Computed values

With GGA-PBEsol, we obtain for CsRb2InBr3Cl in Pm (+1.6% biaxial strain in the (001) plane) a one-third of the trace of the high-frequency dielectric tensor of 3.072 and a directionally averaged long-wavelength refractive index of 1.753. With DFT-LDA, we obtain for tetragonal potassium azide in I4/mcm a one-third of the trace of the high-frequency dielectric tensor of 2.611, a directionally averaged long-wavelength refractive index of 1.616 and a birefringence Δn (ne − no) of -0.236. In the lab, it shows an electronic permittivity of 2.3 and a size of the birefringence of 0.14 (at 589 nm, approximate value). With GGA-PBEsol, we obtain for Y₄Te₃Se₄ in C2/m a one-third of the trace of the high-frequency dielectric tensor of 9.383 and a directionally averaged long-wavelength refractive index of 3.063. Calculations on RhRbTe₂ in R-3m with GGA-PBEsol (remark: doubtful) yield a one-third of the trace of the high-frequency dielectric tensor of 16.85 and a directionally averaged long-wavelength refractive index of 4.104. Calculations on CaMgSn2O6 in R3 with GGA-PBEsol yield a one-third of the trace of the high-frequency dielectric tensor of 3.977, a directionally averaged long-wavelength refractive index of 1.994 and a birefringence Δn (ne − no) of -0.112. Calculations on Zn2STe in C2 with GGA-PBEsol (remark: doubtful) yield a one-third of the trace of the high-frequency dielectric tensor of 7.790 and a directionally averaged long-wavelength refractive index of 2.791. With r²SCAN+D3(BJ), we obtain for BiLi₂SbTe₄ in P2/m (remark: doubtful) a one-third of the trace of the high-frequency dielectric tensor of 15.82 and a directionally averaged long-wavelength refractive index of 3.978. Calculations on rock-salt PbTe in Fm-3m (+2.25% uniaxial strain along [110]) with N12 (remark: doubtful) yield a one-third of the trace of the high-frequency dielectric tensor of 27.21 and a directionally averaged long-wavelength refractive index of 5.216. Experiment gives unstrained PbTe (Fm-3m) a refractive index of 5.5 (infrared, over 3.5-40 um). Experiment gives unstrained PbTe (rock salt, Fm-3m) an electronic permittivity of 32 (298 K). Calculations on AlGa₄AgSe₈ in P-42m with GGA-PBEsol (remark: doubtful) yield a one-third of the trace of the high-frequency dielectric tensor of 8.459 and a directionally averaged long-wavelength refractive index of 2.909. Calculations on ordered Cs₀.₇₅Rb₁.₂₅S in Pm with HLE16 yield a one-third of the trace of the high-frequency dielectric tensor of 2.847 and a directionally averaged long-wavelength refractive index of 1.687. Calculations on NaKCs₂OAt₂ in Immm with GGA-PBEsol (remark: doubtful) yield a one-third of the trace of the high-frequency dielectric tensor of 3.584 and a directionally averaged long-wavelength refractive index of 1.893. With GGA-PBEsol, we obtain for HgCd₂ZnS₄ in P-42m (remark: doubtful) a one-third of the trace of the high-frequency dielectric tensor of 7.388 and a directionally averaged long-wavelength refractive index of 2.718. Calculations on Tl₃RbSi₂Se₆ in P1 with GGA-PBEsol yield a one-third of the trace of the high-frequency dielectric tensor of 7.463 and a directionally averaged long-wavelength refractive index of 2.732. Calculations on Pd₂HfO₆ in P-31m with GGA-PBEsol (remark: doubtful) yield a one-third of the trace of the high-frequency dielectric tensor of 10.04 and a directionally averaged long-wavelength refractive index of 3.168. Calculations on Mg₂Ge₂P₃Sb in C2 with GGA-PBEsol (remark: doubtful) yield a one-third of the trace of the high-frequency dielectric tensor of 11.64 and a directionally averaged long-wavelength refractive index of 3.412. With GGA-PBEsol, we obtain for Cs2Li2HfSe4 in C222 a one-third of the trace of the high-frequency dielectric tensor of 4.199 and a directionally averaged long-wavelength refractive index of 2.049.